Computed values

With HSE06, we obtain for the (100) surface of SrPdAgAs2 (space group P4/nmm) (8.8 Å film) a density of states within about 0.2 eV of the Fermi level of 0.253 states/eV per atom.

With HSE06, we obtain for Li12TaBi3O16 (space group R3m) a density of 5.985 g/cm³, a mean distance to the nearest neighbour of 1.991 Å, a lattice constant a of 12.19 Å, a lattice constant c of 7.419 Å, a mean distance from Bi to its 6 nearest neighbours of 2.103 Å and a mean distance from Ta to its 6 nearest neighbours of 2.031 Å.

Calculations on HfZr5Si3 (space group Amm2) with TM yield a density of states within about 0.4 eV of the Fermi level of 0.706 states/eV per atom and an energy of mixing from Hf2Si and Zr2Si in the P-62m structure of -13.30 meV/atom.

Calculations on a TiNb2Mo(110) slab (space group Fm-3m) (6.8 Å thick) with PBEsol yield a surface energy of 2.4 J/m².

Calculations on the neutral Mg vacancy (site 3 of 4) in Mg7CuO8 (space group P4/mmm) (32-atom simulation cell, with respect to the elemental phases) with LAK (remark: doubtful: it includes the strain energy of another functional's geometry) yield a formation energy of 7.1 eV.

With r2SCAN+rVV10, we obtain for SrPb2I6 (space group C2/m) a volume of 43 Å³ per atom.

With HSE06, we obtain for LaAuCu4 (space group F-43m) a density of states within about 0.4 eV of the Fermi level of 0.382 states/eV per atom.

Calculations on EuSeO3Cl (space group Pnma) with PBEsol yield a density of states within about 0.4 eV of the Fermi level of 1.181 states/eV per atom, a spin polarisation near the Fermi level of 98.10 % and a largest spin moment on one atom of 6.061 μB.

With SCAN+rVV10, we obtain for a NaMoF6(001) slab (space group Fm-3m) (4.2 Å thick) (remark: doubtful: it includes the strain energy of another functional's geometry) a surface energy of 0.1 J/m².

Calculations on the (100) surface of SrCa2Pd2 (space group P4/mbm) (3.9 Å film) with TM (remark: doubtful) yield a work function of 2.5 eV.

With HSE06, we obtain for a Fe6Ge2P(10-10) slab (space group P-62m) (10.9 Å thick) a net magnetic moment of 1.7 μB per atom.

Calculations on a SrIr2CuGa4(11-20) slab (space group R-3m) (10.6 Å thick) with PET-OMat-S (machine-learned potential) yield a surface energy of 0.9 J/m².